First-principles data

The H interstitial (Hᵢ) in CuScHfS₄ [Imma, no. 74] (in the growth that favours it most) was studied in r²SCAN with HSE06 band edges, where its defect formation energy at mid-gap equals 1.27 eV. Cl on the O site (Cl_O) in Sr₃CaO₄ [Cmmm, no. 65] (site 4h at 0.26 0 0.5, in the growth that favours it most) was studied in r²SCAN with HSE06 band edges, where its defect formation energy at mid-gap equals -0.14 eV. Within r²SCAN with HSE06 band edges, the H interstitial (Hᵢ) in MgBeSn₂P₄ [I4̄, no. 82] (in the growth that favours it most) is found to have a defect formation energy at mid-gap of 1.49 eV. Ni on Mg's site in MgHg2Se3 [Imm2] (in the growth that favours it most) was studied in r²SCAN+rVV10 with HSE06 band edges, where its defect formation energy at mid-gap equals 0.50 eV. Within r²SCAN+rVV10 with HSE06 band edges, Si on Ga's site in zinc-blende GaSb [F-43m] (in the growth that favours it most) (remark: further charges may be stable) is found to have a defect formation energy at mid-gap of 0.83 eV. Within r²SCAN with HSE06 band edges, a vacancy on the Ba sublattice (V_Ba) in Ba₂ZnO₃ [C2/c, no. 15] (site 8f at 0.23 0.21 0.35, in the growth that favours it most) (remark: further charges may be stable) is found to have a defect formation energy at mid-gap of -0.12 eV. Eu on Al's site in Al7BN8 [Cm] (site 4b at 0.34 0.24 0.17, in the growth that favours it most) was studied in r²SCAN with HSE06 band edges, where its defect formation energy at mid-gap equals 2.63 eV. Within r²SCAN with HSE06 band edges, Cr on C's site in 4H-SiC [P63mc] (site 2a at 0 0 0.19, in the growth that favours it most) (remark: further charges may be stable) is found to have a defect formation energy at mid-gap of 6.23 eV. Within r²SCAN+rVV10 with HSE06 band edges, an In-on-Rb antisite defect (In_Rb) in Cs₂RbInP₂ [Ibam, no. 72] (in the growth that favours it most) is found to have a defect formation energy at mid-gap of 0.90 eV. Within r²SCAN with HSE06 band edges, Sb on the Sn site (Sb_Sn) in Be₂SnSiAs₄ [I4̄, no. 82] (in the growth that favours it most) is found to have a defect formation energy at mid-gap of 0.72 eV. Within r²SCAN with HSE06 band edges, Si on the Al site (Si_Al) in Pb₂SmAl₃O₈ [Pn3̄m, no. 224] (in the growth that favours it most) (remark: further charges may be stable; The perfect crystal gains by a distortion that a defect or a carrier set off in another calculation, so it is probably unstable at 0 K, and these numbers are for the undistorted form) is found to have a defect formation energy at mid-gap of -0.72 eV. Ru on Y's site in YAG (Y3Al5O12) [Ia-3d] (in the growth that favours it most) was studied in r²SCAN with HSE06 band edges, where its defect formation energy at mid-gap equals 2.33 eV.